DFT results

According to PET-OMat-S (machine-learned potential), LuCoIrGe2 (I-4m2) (-1.5% biaxial strain in the (001) plane) has an E_strain of 5.763 meV/atom and a mean in-plane stress (negative in compression) of -3.814 GPa. According to PET-MAD-S 1.6 (machine-learned potential), SrCuIn3 (I4mm) (remark: without LO-TO splitting) has a highest optical phonon frequency at Γ of 197 cm-1. According to r²SCAN, NbMo4Si (Amm2) (uniaxial strain ∥ [001]: -1%) has a longest center-to-vertex distance in the Si coordination polyhedron of 3.250 Å and an average transverse strain of 0.366 %. According to r²SCAN+D3(BJ), orthorhombic CuGeO3 (remark: not the ground state) has a ρ of 5.212 g/cm^3 and a mean nearest-neighbor separation of 1.788 Å. Experiment gives it a density of 5.1 g/cm³ (300 K). At the r²SCAN+D3(BJ) level, AlPSiS (P3m1) shows a hole effective mass mh* harmonically averaged over directions of 0.551 m₀. At the MACE-MPA-0 (machine-learned potential) level, MoCd4 (Im-3m) (in the MoIn4 lattice) (remark: without LO-TO splitting) shows a highest optical phonon frequency at Γ of 241 cm-1. At the SevenNet-l3i5 (machine-learned potential) level, BaCa5Ga2O2 (I4/mmm) shows an E_f of -1.32 eV atom⁻¹. According to HSE12s+SOC, AlAu (Cm) has a calculated E_gap of 0.00 eV. Experiment gives AlAu (monoclinic B31, P21/m) a band gap of 0 eV (metallic, no gap). According to HSE06, Hf2MoIn (P4/mmm) (pressure: 4 GPa) has a V/N of 19.5 Å3/atom. According to BEEF-vdW, Ba4PO (P2/m) has a V/N of 41.5 Å3/atom. At the PBEsol level, Na3Ag2AuCl6 (C2/m) (remark: without LO-TO splitting) shows a highest optical phonon frequency at Γ of 348 cm-1. At the PET-OMat-S (machine-learned potential) level, Ba2TlTaO6 (Fm-3m) shows a V/N of 15.5 Å3/atom. According to PBEsol, Ti2VC2Si (P3m1) has a bulk modulus B0 of 211 GPa. At the PBEsol level, ScAl5N6 (P3m1) ((0001)-plane biaxial strain: +3%) shows an E_strain of 21.14 meV/atom and a mean in-plane stress (negative in compression) of 9.735 GPa. According to rVV10, Ca2In2S5 (P-3m1) ((0001) in-plane biaxial strain of +1.6%, no out-of-plane cell relaxation) (remark: without LO-TO splitting) has a highest optical phonon frequency at Γ of 381 cm-1. At the SOGGA level, Sn4Ge7Pb (P3m1) shows a calculated E_gap of 0.00 eV. At the LDA level, CaIr2O6 (P-31m) shows a magnetization M of 0.22 Bohr magnetons per atom. According to PET-OMat-S+D3(BJ) (machine-learned potential), CsTl2NbTe4 (I-42m) has an elastic stiffness c44 of 4.55 GPa, an isotropic Poisson ratio (VRH) of 0.331, an isotropic aggregate VP of 1.973 km s⁻¹, a transverse elastic wave velocity in the polycrystal of 0.992 km s⁻¹ and a θD^el of 98.33 K. At the PBEsol level, Ti4CuAl5 (P-6m2) shows a bulk modulus B0 of 114 GPa. According to RPA@r²SCAN, Hf2Zr2O (P-3m1) has an E_f of -1.03 eV atom⁻¹. At the r²SCAN level, TiGeSi (Imm2) shows an E_f of -0.26 eV atom⁻¹. According to PBEsol, Ca2AlF8 (C2/m) (+4.5% [100]/[010] shear strain) has a density of states within about 0.4 eV of the Fermi energy of 1.069 states/eV per atom, an E_strain of 1.272 meV/atom and a shear stress τ of 0.719 GPa. According to PBEsol, MgCdZn5O7 (R3m) has a hole effective mass mh* harmonically averaged over directions of 0.512 m₀. According to HSE06, CaAgI5Br (P1) has a calculated E_gap of 0.00 eV.